Calculated properties

MgZnBiSbN4 (space group Pc) by HSE06 → mixing enthalpy with respect to Pmn21 Mg2BiSbN4 and Pmn21 Zn2BiSbN4 1.777 meV/atom